pristine (100) face of ZrN, ordered monolayer of the carboxylic acid C13H26O2 (R-COOH → RCOO* + ½ H2, R = dodecyl), 3.18 molecules per square nanometre, with 1 in the computational cell by rev-vdW-DF2 (remark: this kind of calculation missed its lab check) => monolayer height, measured from the uncoated surface's highest atom to the molecules' highest atom with H omitted 12.0 Å